{"formula": "w-ZnO(10-10) (wurtzite) following HF adsorption on the clean surface to θ = 8.9 nm⁻²", "case": "1.34 nm² cell", "xc": "r2SCAN+rVV10", "remark": "a rebuilt layer, which a real surface needn't reach", "number of cleaved back bonds in the supercell": 20}
{"formula": "Ru(0001) (clean surface)", "case": "surface Ru atom (bonded to 9 Ru, and to W of the adsorbate; 0.1 Å above the adsorbate-free surface's top heavy atom) beside the adsorbed product of the step WCl5 → WCl4* + Cl*, coverage 0.99 per nm²", "xc": "r2SCAN ΔSCF on r2SCAN+rVV10 geometries", "remark": "its lab check passed, but had no case like this; the product may have lower forms", "Ru 3d5/2 binding energy (referenced to the Fermi level, calibrated to one measured line) [eV]": 279.84, "Ru 3d5/2 BE shift from the substrate signal [eV]": -0.16, "initial-state component of the Ru 3d5/2 binding energy shift with respect to the substrate line [eV]": -0.20, "Ru 3d5/2 final-state shift vs. the substrate line [eV]": 0.04}
{"formula": "polar orthorhombic (Pca21) HfO2 with Se on 6.25% of the anion sites", "case": "stress-free, Hf32O60Se4 cell, uniform polarization reversal through the tetragonal structure", "xc": "r2SCAN+rVV10", "remark": "the tetragonal structure is no minimum here, so the path may pass by others", "mean anion travel with respect to the cation sublattice [angstrom]": 0.745, "effective charge per anion over the polarisation reversal path [e]": -1.95}
{"formula": "InGaZnO4 in the amorphous state", "case": "In atom (bonded to 5 O; to 6 O without the defect; 2.43 Å from the defect) at an O vacancy holding one H (charge +1; as H on metal; the missing O was bonded to 3 In and 1 Zn; nearest metals Zn at 1.9 Å, In at 2.0 Å, In at 2.4 Å, In at 2.4 Å and Ga at 3.5 Å)", "xc": "HSE06 on r2SCAN geometries", "remark": "such values missed their lab check, which had only other elements; a learned potential made the glass", "indium-115 quadrupolar coupling C_Q [MHz]": -209}
{"formula": "clean α-Al2O3(0001) surface", "case": "ligand transfer O* + NbCl5 → O-NbCl4* + Cl*, which hands Cl to a top Al atom (originally bonded to 3 O), 1.37 nm² cell", "xc": "HSE06-D3(BJ)//r2SCAN+rVV10", "remark": "not checked against measurements", "adsorption energy before reaction (negative if bound) [eV]": -3.29, "ΔE_rxn (separated reactants → product) [eV]": -3.80, "energy of reaction at the most stable site found, referenced to the separated reactants [eV]": -4.33}
{"formula": "Ge", "sg": "Fd-3m", "case": "in shear on (111) along [-1-12], other stresses relaxed", "xc": "r²SCAN", "ρv² of the slowest elastic wave under 14% shear strain [GPa]": 21.2, "ρv² of the slowest elastic wave under 21% shear strain [GPa]": 12.1}
{"formula": "the second transition state in the aqueous cleavage of the Si-O bond of Si(OH)3-OHf(OH)3 (a cluster model of a silicate of Hf) by OH⁻", "case": "3 further explicit waters, etchant at 1 mol/L, associative path; at this point: H transfer", "xc": "ωB97M-V/SMD//B3LYP-D4", "WBI(Si–O_leaving)": 0.59, "intrinsic atomic orbital (IAO) charge on the Si center [e]": 1.88, "IAO charge q(O) of the leaving atom [e]": -0.84}
{"formula": "In2O3 in the amorphous state", "case": "In atom (with a share of the trapped electrons; neighbours O at 2.11, 2.24, 2.24 and 2.27 Å; nearest metal In at 2.87 Å; 3.12 Å from the defect) at interstitial H (charge -1; as a hydroxyl; nearest metals In at 2.6 Å, In at 2.7 Å, In at 3.0 Å, In at 3.1 Å and In at 3.2 Å)", "xc": "LAK on r2SCAN geometries", "remark": "such values missed their lab check, which had only other elements; a learned potential made the glass; it may ionize in a larger cell; metals trap two of the electrons, and in HSE06 such forms are almost never as stable as charge +1; includes a lasting rearrangement of the glass", "indium-115 quadrupolar coupling C_Q [MHz]": 292, "quadrupolar asymmetry": 0.72}
{"formula": "c-Si", "case": "O-Au pair (O_i–Au_Si), charge +1, Cs symmetry, atom: the defect's O, with 2 Si as neighbours", "xc": "r²SCAN", "Si–O–Si valence angle [deg]": 159}
{"formula": "disordered RuO2 adlayer on Ru(0001) with surface OH coverage of 3.8 per nm² (model of native RuOx on Ru)", "case": "reaction MoOCl4 → MoCl4* + O*, 1.57 nm² cell", "xc": "optB88-vdW//r2SCAN+rVV10", "remark": "not checked against measurements; its electronic state is in doubt; one patch of a glass that a learned potential made; the product is barely a minimum; the reference surface relaxed to a lower form; the surface rearranged as it relaxed", "energy of the adsorbed products relative to the separated reactants [eV]": -1.25}
{"formula": "monoclinic ZrO2", "case": "Mn at an interstitial site (Mn_i)", "xc": "DD-RSH-CAM", "remark": "a lower state may be missing; less sure for a partly filled d or f shell; this method missed its lab check", "charge-state transition level (-1/0) referenced to the VBM [eV]": 5.68, "charge-state transition level (-1/0) under the CBM [eV]": 0.61}
{"formula": "an isolated pair of neutral Ca and Ba atoms", "case": "lowest electronic state found, spin-unrestricted", "xc": "scalar-relativistic r2SCAN", "remark": "spin-contaminated, so the true ground state's may differ", "number of excess majority-spin electrons at a distance of 2.8 Å": 2, "number of excess majority-spin electrons at a distance of 3 Å": 2, "number of excess majority-spin electrons at a distance of 3.25 Å": 2}
{"formula": "amorphous In-Ga-Zn oxide (In:Ga:Zn = 10:1:1)", "case": "O atom (bonded to 2 In and 1 Ga; 3.00 Å from the defect) at an O vacancy (charge +2; the missing O was bonded to 3 In; nearest metals In at 2.3 Å, In at 2.5 Å, In at 3.0 Å, In at 3.2 Å and In at 3.5 Å)", "xc": "r²SCAN", "remark": "not checked against measurements; a learned potential made the glass; without the cell's charged background, about 0.2 eV higher per unit of positive charge; with the core hole its sign may differ", "initial-state O 1s core-level binding energy shift relative to the O average in the defect-free film [eV]": 0.13, "defect-induced initial-state shift in the O 1s binding energy of the same atom [eV]": 0.23}
{"formula": "CaF2", "sg": "Fm-3m", "case": "Ti at an interstitial site (Ti_i)", "xc": "r2SCAN with HSE06 band edges", "remark": "a lower state may be missing; the guest may have taken a host atom's site; an unsure finite-size correction; such peaks were too low in GaN", "PL band maximum ħω_max for radiative capture of a CBM electron in charge state +3 [eV]": 3.12}
{"formula": "Al on the Ni site at the (110) twin boundary in MnP-type NiSi", "case": "one solute atom per 0.68 nm²", "xc": "r²SCAN", "remark": "not checked against measurements; the fracture surfaces are metastable; a lower, rearranged form isn't counted", "ΔW_sep per solute atom (Rice-Wang), solute at the most stable site of either fracture surface, negative for embrittlement [eV]": -1.71, "change in work of separation per unit area (solute at its most stable site on either fracture surface) [J/m²]": -0.40, "fracture-surface segregation energy, lowest over the sites of both surfaces, relative to substitutional solute in bulk NiSi (negative = attractive) [eV]": -2.37}
{"formula": "Cu(111) with an adatom", "case": "added Cu atom (originally bonded to 3 Cu) carrying 2 Cl, 1.37 nm² cell", "xc": "r2SCAN+rVV10", "Bader net atomic charge (NAC) of Cu [e]": 0.55, "total ligand charge by Bader partitioning [e]": -1.08, "outward relaxation of the Cu atom [angstrom]": 0.23, "minimum Cu-surface bond length [angstrom]": 2.48, "number of bonds still linking the Cu atom to the surface": 2}
{"formula": "NiAl", "sg": "Pm-3m", "case": "Hf migration by the vacancy mechanism, on Al's site, paired with a vacancy of Al", "xc": "RPBE on r2SCAN geometries", "remark": "not checked against measurements; an upper bound; activation energies built on it missed their lab check", "E_m (3D) [eV]": 1.87, "highest saddle-point energy for solute jumps, relative to the most stable solute–vacancy pair [eV]": 1.23}
{"formula": "CsCl-type IrAl(110) with an ordered adlayer of one H atom per primitive surface cell", "case": "primitive surface cell", "xc": "LAK + Boltzmann transport", "remark": "the same calculation in r2SCAN missed its lab check on pure metals; the layer's order was imposed; the layer has no moiré or disorder to scatter from", "complement of the specularity parameter, 1 - p (0 for specular scattering)": 0.295, "resistivity increase due to surface scattering times film thickness, per surface, for thick films, averaged over the direction of current flow [μΩ cm nm]": 14.42, "resistivity increase due to surface scattering times film thickness, per surface, for thick films carrying current along [001] [μΩ cm nm]": 1.84, "resistivity increase due to surface scattering times film thickness, per surface, for thick films carrying current along [1-10] [μΩ cm nm]": 26.87}
{"formula": "polar orthorhombic (Pca21) ZrO2 with La on 3.12% of the cation sites and Nb on 3.12% of the cation sites", "case": "stress-free, one quasi-random Zr30LaNbO64 cell, single domain, axis 1 the long one and 3 along the polarization as counted from fluorite", "xc": "HSE06", "remark": "not checked against measurements", "piezoelectric tensor component e33 [C/m²]": -1.56, "piezoelectric tensor component e31 [C/m²]": -2.45, "piezoelectric tensor component e32 [C/m²]": -1.86, "piezoelectric tensor component e15 [C/m²]": -0.37, "piezoelectric tensor component e24 [C/m²]": 0.69}
{"formula": "layered hexagonal polymorph of AlN (kept unbuckled) with beryllium on 6.25% of the metal sites and 2.08% of the nitrogen sites vacant for charge balance", "case": "stress-free, one quasi-random Al45Be3N47 cell", "xc": "r2SCAN+rVV10", "mean net Bader charge of Al [e]": 2.52, "mean net Bader charge of Be [e]": 1.74, "mean net Bader charge of N [e]": -2.53}
{"formula": "MoOBr2/Mo3Si(110) (Si-terminated)", "xc": "rev-vdW-DF2", "longest Mo-Br bond length in the adsorbate [angstrom]": 2.81, "intra-adsorbate Mo–O bond length [angstrom]": 2.04}
{"formula": "isolated system of one neutral nickel atom and one neutral rhenium atom", "case": "lowest electronic state found, the interaction energy over the bare nuclei's repulsion", "xc": "scalar-relativistic r2SCAN", "remark": "not checked against measurements; lacks spin-orbit coupling, which matters here", "screening function at an interatomic distance of 1 Å": 0.00458, "screening function at an interatomic distance of 1.1 Å": 0.00300, "screening function at an interatomic distance of 1.2 Å": 0.00194, "screening function at an interatomic distance of 1.3 Å": 0.00124, "screening function at an interatomic distance of 1.4 Å": 0.000771, "screening function at an interatomic distance of 1.5 Å": 0.000442}
{"formula": "CH3C(CH)NCCH adsorbed on the Co/Si termination of CoSi(100)", "xc": "r2SCAN+rVV10//rev-vdW-DF2", "remark": "the same calculation in rev-vdW-DF2 missed its lab check; the slab's lower magnetic state isn't used", "formation energy taking CH4(g), NH3(g) and H2(g) as reference states [eV]": 6.52}
{"formula": "gaseous CClI3", "case": "name: chlorotriiodomethane", "xc": "ωB97X-D3(BJ)", "Hirshfeld charge on C [e]": -0.09, "Hirshfeld charge on Cl [e]": -0.01, "Hirshfeld charge on each I atom [e]": 0.04}
{"formula": "S-covered Mo(110) at a coverage of 7.2 S atoms/nm², starting from the clean surface", "case": "removal of one surface atom as Mo(g), 0.84 nm² cell", "xc": "RPBE//r2SCAN+rVV10", "remark": "not checked against measurements; an upper bound", "lowest-energy removal cost among the sites examined, any ligands taken off the surface [eV]": 6.45}
{"formula": "SiHClBrI → SiHBrI + Cl (gas phase)", "xc": "ωB97M-V//ωB97X-D3(BJ)", "remark": "not checked against measurements", "dissociation energy at 0 K [eV]": 4.60}
{"formula": "Al2O3 on (0001) 4H-SiC", "case": "model's 19 Al atoms bonded to five O in the amorphous Al2O3 in a stack", "xc": "PBEsol on HSE06 geometries", "remark": "atoms' shifts narrowly missed their lab check; one small model of the interface; the frozen core made Al's shifts 12% off in test molecules", "average initial-state binding-energy shift ΔE_B of the Al 2p level from its mean in the interior of the amorphous Al2O3 [eV]": 0.00, "lowest value of the initial-state Al 2p core-level shift (CLS) with the mean line inside the a-Al2O3 layer taken as zero [eV]": -0.95, "max initial-state ΔE_B(Al 2p) relative to the average E_B inside the amorphous Al2O3 [eV]": 1.06}
{"formula": "cuprite Cu2O", "case": "Sb replacing Cu (Sb_Cu)", "xc": "HSE06", "remark": "spin-orbit coupling matters here, and is left out; a charge may not be stable", "charge-state transition level (+1/+2) referenced to the VBM [eV]": 0.07, "charge-state transition level (+1/+2) under the CBM [eV]": 1.97, "charge-state transition level (-2/-1) referenced to the VBM [eV]": 2.01, "charge-state transition level (-2/-1) under the CBM [eV]": 0.02}
{"formula": "OH-terminated α-cristobalite SiO2(101) with 4.9 OH nm⁻² as single silanols", "case": "reaction O-H* + NbCl5 → O-NbCl4* + HCl (first ligand exchange), 1.63 nm² cell", "xc": "HSE06-D3(BJ)//r2SCAN+rVV10 with a ωB97M-V cluster correction", "remark": "r2SCAN+rVV10 missed its lab check on barriers", "ΔE‡ relative to the adsorbed reactants [eV]": 0.54, "transition state energy E_TS referenced to the non-interacting reactants [eV]": -0.64, "reverse barrier (from an intermediate) [eV]": 0.50, "overall energy barrier including desorption (largest rise from any state to a subsequent one) [eV]": 0.54}
{"formula": "vacant O site near the boundary between non-crystalline HfO2 and non-crystalline InGa3Zn2O8", "case": "3.0 Å into the amorphous HfO2 from interface 2, at a site bonded to 3 Hf", "xc": "r²SCAN", "remark": "one site in one model; shallow levels aren't counted; a lower structure may be missing", "lowest-formation-energy charge state across the whole amorphous InGa3Zn2O8 band gap [e]": 2}
{"formula": "amorphous indium zinc oxide with an atomic In:Zn ratio of 1:2", "case": "metal atom (of those within 4 Å) whose 1s level changes most at an O vacancy (charge +2)", "xc": "r2SCAN ΔSCF", "remark": "not checked against measurements; a learned potential made the glass; some sites aren't minima in HSE06; some sites include a lasting rearrangement of the glass", "In 3d ΔBE spread (1σ over the 4 selected sites that are In) [eV]": 0.19}
{"formula": "dissociative electron capture by gaseous Ta(SiCl3)Cl4 to give Ta(SiCl3)Cl3 + Cl⁻", "xc": "ωB97M-V//ωB97X-D3(BJ)", "remark": "not checked against measurements", "thermodynamic threshold energy at 0 K [eV]": 0.11}